Simulation summary

Task: estimate the DD-r2SCAN result for Ca replacing Hf (Ca_{Hf}) in m-HfO₂ (total spin moment of 0 μB in the 0 charge state and 1 μB in the -1 charge state, with a metastable structure in the -1 charge state) (remark: one charge is never the lowest (negative U); such values missed their lab check).
Answer: lattice relaxation energy in charge state -1, starting from the relaxed structure of charge state 0 4.43 eV